PBEsol predicts that Zn2SnSiAs4 [No. 82] has a maximum phonon frequency at Γ (simulation cell) of 371.3 cm⁻¹. r2SCAN predicts that GaAl2As2Sb [No. 44] ((010)-plane biaxial strain: +1.2%) (remark: without LO-TO splitting) has a highest phonon wavenumber at q = 0 (without LO–TO splitting) of 347 cm⁻¹. SevenNet-l3i5+D3(BJ) (machine-learned potential) predicts that Ga4SnBi2Se [No. 121] has a B0 of 43 GPa. HSE06+D3 predicts that Se2S [No. 5] (ε_biax = +1% in the (010) plane, all other strains zero) has a theoretical bandgap energy of 2.5 eV. r2SCAN+SOC predicts that BaMgPdCd [R3m] has a density of states N(E) averaged over approximately EF ± 0.2 eV of 0.594 states/eV per atom and an average vF of 5.244 10⁵ m/s. Stillinger-Weber (force field) gives Zn4SSeTe2 [No. 121] (remark: without LO-TO splitting) a highest phonon wavenumber at q = 0 (without LO–TO splitting) of 410 cm⁻¹. SevenNet-l3i5 (machine-learned potential) gives Sn3CdSSe3 [No. 160] a softest optical mode frequency at q = 0 (negative if unstable) of 27.77 cm⁻¹. PBEsol+SOC predicts that PtNO2F6 [No. 65] has a magnetic moment per atom of 0.0 μB/atom. PBEsol+D3 predicts that Zn4Sn3GeN8 [P1] (at 15 GPa) has a volume per atom of 12 Å^3/atom. r2SCAN predicts that RuPtAgAl3 [No. 38] has a formation energy from the elements of -0.5 eV atom⁻¹. HSEsol predicts that Ru2Al3 [No. 139] has a density of states N(E) averaged over approximately EF ± 0.2 eV of 0.172 states/eV per atom. HSE06 predicts that La4PAsBiSb [No. 10] has a B0 of 63 GPa. PBEsol gives BaSrTe2 [No. 123] a polarization-averaged long-wavelength refractive index of 2.505. PBEsol predicts that Ti2NiGa [No. 123] has a B0 of 146 GPa. r2SCAN predicts that KAgC2 [No. 123] ((110)-plane biaxial strain: -1.5%) has a softest optical mode frequency at q = 0 (negative if unstable) of 64.42 cm⁻¹. HSE06 gives AgInSnO4 [No. 82] a softest optical mode frequency at q = 0 (negative if unstable) of 49.32 cm⁻¹. PBEsol gives ZnGa2SiAs4 [No. 121] ((100)-plane biaxial strain: -1%) a volume per atom of 22 Å^3/atom. mBEEF predicts that TaVIr10 [No. 12] has a density of states N(E) averaged over approximately EF ± 0.4 eV of 0.653 states/eV per atom. PBEsol gives TaNi5Al4 [P4/mmm] an elastic tensor component C33 of 233.5 GPa, an elastic tensor component C44 of 129.9 GPa and a polycrystalline Poisson's ratio ν (Hill average) of 0.341. HSE06 gives Ba3SrTa2O9 [P-3m1] (remark: without LO-TO splitting) a highest phonon wavenumber at q = 0 (without LO–TO splitting) of 849 cm⁻¹. SevenNet-l3i5 (machine-learned potential) gives LiZrRhSn [F-43m] (-0.75% biaxial strain in the (001) plane) an E_strained − E_unstrained of 0.267 meV/atom and a mean in-plane normal stress in the tension-positive convention of -0.326 GPa. r2SCAN gives BeHg3S4 [No. 215] a formation energy from the elements of -0.4 eV atom⁻¹. PBEsol predicts that InAl5N4As2 [No. 146] has a formation energy from the elements of -0.7 eV atom⁻¹. r2SCAN gives Sr2NbSnO6 [I4/m] (remark: without LO-TO splitting) a highest phonon wavenumber at q = 0 (without LO–TO splitting) of 562 cm⁻¹.